Formula, Space group, System, Method, Remark, Result
La2Y2Ge2O, "I4/mmm, no. 139", "(100) slab, 9.1 Å thick layer", MACE-MPA-0 (machine-learned potential), -, specific surface energy 0.9 J m-2
FeCoAs4 (iron cobalt arsenide), "P2/m, no. 10", "Pb replacing As (Pb_As) (next to 1 As, 2 Co and 1 Fe), 1 out of 16", HSE, "doubtful: the average over energy may be far from the value at the Fermi level itself, and can even change the other way", N(E) within ~0.4 eV of EF 0.131 states/eV per atom
NbP2, C2/m, "(010) surface, 8.1 Å film", PET-OMat-S (machine-learned potential), -, specific surface energy 1.6 J m-2
sodium ozonide, "Imm2, no. 44", "(100) slab, 9.3 Å thick layer", HSE, doubtful: it includes the strain energy of another functional's geometry, specific surface energy 0.2 J m-2
ZrMoGe, Pnma, "(100) surface, 14.0 Å film", GGA-PBEsol, -, specific surface energy 2.9 J m-2
ZrOTe, "Cmc2_1, no. 36", -, MS-PBEl, -, N(E) within ~0.4 eV of EF 0.232 states/eV per atom
Y2Rh2Zn intermetallic, "Immm, no. 71", "(010) slab, 11.6 Å thick layer", OFR2, -, E_vac − EF 3.5 eV
MnNiSe2 (manganese nickel selenide), "P-3m1, no. 164", "(10-10) slab, 9.4 Å thick layer", r²SCAN, -, specific surface energy 0.5 J m-2